Calculated properties

According to DFT-r2SCAN, orthorhombic GaPtMgCa (Cmc2<sub>1</sub>, orthorhombic) has a bandwidth of hyperbolic dispersion of 0.00 eV and an interband ε<sub>2</sub> averaged over 800–2500 nm of 34.
According to DFT-r2SCAN, monoclinic Ga<sub>8</sub>Ag<sub>3</sub>Mg<sub>2</sub> (C2/m, monoclinic) has a bandwidth of hyperbolic dispersion of 0.00 eV and an interband ε<sub>2</sub> averaged over 800–2500 nm of 70.
According to DFT-r2SCAN, tetragonal In<sub>5</sub>PtSr (P4/mmm, tetragonal) has a bandwidth of hyperbolic dispersion of 0.00 eV and an interband ε<sub>2</sub> averaged over 800–2500 nm of 43.
At the DFT-r2SCAN level, hexagonal Ru<sub>3</sub>NdB<sub>2</sub> (P6/mmm, hexagonal) shows a bandwidth of hyperbolic dispersion of 0.00 eV and an interband ε<sub>2</sub> averaged over 800–2500 nm of 46.
At the DFT-r2SCAN level, tetragonal AlGa<sub>6</sub> (P4/mmm, tetragonal) shows a bandwidth of hyperbolic dispersion of 0.00 eV and an interband ε<sub>2</sub> averaged over 800–2500 nm of 94.
At the DFT-r2SCAN level, tetragonal Ir<sub>2</sub>CaSb<sub>2</sub> (P4/nmm, tetragonal) shows a bandwidth of hyperbolic dispersion of 0.00 eV and an interband ε<sub>2</sub> averaged over 800–2500 nm of 30.
According to DFT-r2SCAN, CrRh4 (I4/mmm) has a bandwidth of hyperbolic dispersion of 0.00 eV and an interband ε<sub>2</sub> averaged over 800–2500 nm of 99.
According to DFT-r2SCAN, monoclinic Sn<sub>2</sub>Au<sub>3</sub>Pd<sub>2</sub> (C2/m, monoclinic) has a bandwidth of hyperbolic dispersion of 0.00 eV and an interband ε<sub>2</sub> averaged over 800–2500 nm of 55.
According to DFT-r2SCAN, BaZn12 (I4/mmm) has a bandwidth of hyperbolic dispersion of 0.00 eV and an interband ε<sub>2</sub> averaged over 800–2500 nm of 61.
According to DFT-r2SCAN, LaNiSi (I41md) has a bandwidth of hyperbolic dispersion of 0.00 eV and an interband ε<sub>2</sub> averaged over 800–2500 nm of 39.
At the DFT-r2SCAN level, hexagonal InAg<sub>3</sub>Mg<sub>5</sub> (P6<sub>3</sub>/mcm, hexagonal) shows a bandwidth of hyperbolic dispersion of 0.00 eV and an interband ε<sub>2</sub> averaged over 800–2500 nm of 58.
At the r2SCAN+rVV10 level, orthorhombic SbTe<sub>2</sub> (Cmce, orthorhombic) shows a bandwidth of hyperbolic dispersion of 0.02 eV and an interband ε<sub>2</sub> averaged over 800–2500 nm of 23.
According to DFT-r2SCAN, monoclinic Al<sub>3</sub>Zn<sub>2</sub>La<sub>2</sub> (C2/m, monoclinic) has a bandwidth of hyperbolic dispersion of 0.00 eV and an interband ε<sub>2</sub> averaged over 800–2500 nm of 35.
According to r2SCAN+rVV10, monoclinic IrPd<sub>2</sub>Se<sub>6</sub> (C2/m, monoclinic) has a bandwidth of hyperbolic dispersion of 0.00 eV and an interband ε<sub>2</sub> averaged over 800–2500 nm of 38.
According to DFT-r2SCAN, orthorhombic Zn<sub>6</sub>Mg<sub>6</sub>Ca (Immm, orthorhombic) has a bandwidth of hyperbolic dispersion of 0.00 eV and an interband ε<sub>2</sub> averaged over 800–2500 nm of 61.
According to DFT-r2SCAN, monoclinic Al<sub>6</sub>GaZn<sub>2</sub> (C2/m, monoclinic) has a bandwidth of hyperbolic dispersion of 0.00 eV and an interband ε<sub>2</sub> averaged over 800–2500 nm of 105.